We ran DFT-HSE06 on La3IrAu (space group Cmcm) and found that its density of electronic states g(E) within roughly 0.4 eV on either side of the Fermi level is 0.725 states/eV per atom.
When Sr2AlGeP (space group P2_1/m) is calculated with DFT-r2SCAN, the hole effective mass (harmonic mean over directions) is 0.227 mₑ.